Heusler FeCo2Ge (Fm-3m) | DFT (r2SCAN) (remark: doubtful) | spin polarisation of the electronic states near the Fermi level: 10.45 %
Ti-Ru-Ir-Co compound TiRu2IrCo4 (C2/m), Zn_{Co} center (site 1 of 3), substitution level 1/16 | hybrid DFT (HSE06) | spin polarisation of the electronic states near the Fermi level: 6.28 % | largest on-site spin moment: 2.012 μB
Co-Pt-Ni compound Co2PtNi (I4/mmm), (1 0 0)-oriented surface, slab thickness = 3.6 Å | r2SCAN+rVV10 | spin polarisation of the electronic states near the Fermi level: -68.25 % | largest on-site spin moment: 2.169 μB
Pt2SSe7V2 (Pm), Te_{Se} center (site 2 of 7), substitution level 1/14 | r2SCAN+D3(BJ) | spin polarisation of the electronic states near the Fermi level: 50.86 % | cell spin magnetic moment: 3.991 μB | largest on-site spin moment: 1.295 μB
Mn-Pd-Au compound MnPd9Au2 (P4/mmm), Cu_{Au} center, substitution level 1/4 | DFT (PBEsol) (remark: doubtful) | spin polarisation of the electronic states near the Fermi level: 5.05 % | cell spin magnetic moment: 9.787 μB
La2Mn3RhP4 (P-4m2), Cu substituting for Mn (site 3 of 3), 1 in 9 | WC (remark: doubtful: the result may owe much to the strain of another method's geometry) | spin polarisation of the electronic states near the Fermi level: -1.38 % | largest on-site spin moment: 2.379 μB
Fe3SnC (iron tin carbide) (Pm-3m), In_{Sn} center, substitution level 1/8 | HISS | spin polarisation of the electronic states near the Fermi level: -22.64 % | largest on-site spin moment: 2.079 μB
Gd-Pd-Ga compound Gd4PdGa12 (Im-3m) | DFT (PBEsol) (remark: doubtful) | spin polarisation of the electronic states near the Fermi level: -35.80 %
Ni-In-Sn compound Ni9In2Sn (P4/mmm), Pd_{Ni} center (site 1 of 4), substitution level 1/36 | DFT (r2SCAN) | spin polarisation of the electronic states near the Fermi level: -45.37 %
ErAuSn (P63mc), (10-10) surface, 4.0 Å film | DFT (r2SCAN) | spin polarisation of the electronic states near the Fermi level: -45.15 % | largest on-site spin moment: 2.713 μB
Hf-Ti-Ga compound Hf2TiGa2 (P4/mbm), Si_{Ga} center, substitution level 1/12 | DFT (PBEsol) (remark: doubtful: the cells may be in different spin or electronic states, so their differences needn't come from the stated change) | spin polarisation of the electronic states near the Fermi level: 0.06 % | cell spin magnetic moment: 2.84 μB | largest on-site spin moment: 0.556 μB
RbWCl6 (R-3m), Mn substituting for W, 1 in 4 | DFT (r2SCAN) | spin polarisation of the electronic states near the Fermi level: 83.84 % | cell spin magnetic moment: 5 μB | largest on-site spin moment: 3.009 μB
Mg-V-Ga compound MgV2Ga4 (I4/mmm), Mo_{V} center, substitution level 1/8 | DFT (PBEsol) (remark: doubtful) | spin polarisation of the electronic states near the Fermi level: 2.45 % | cell spin magnetic moment: 0.246 μB | largest on-site spin moment: 0.913 μB
Ag5Cu3 (C2/m), Co substituting for Cu (12-fold site), 1 in 9 | DFT (PBEsol) | spin polarisation of the electronic states near the Fermi level: -24.69 % | cell spin magnetic moment: 1.555 μB | largest on-site spin moment: 1.537 μB
VHf2S6 (vanadium hafnium sulfide) (P-31m) | r2SCAN+rVV10 | spin polarisation of the electronic states near the Fermi level: 82.34 % | largest on-site spin moment: 1.197 μB
Fe2AlSi (iron aluminum silicide) (P4/mmm), (1 1 0)-oriented surface, slab thickness = 3.9 Å | HISS (remark: doubtful) | spin polarisation of the electronic states near the Fermi level: 35.81 %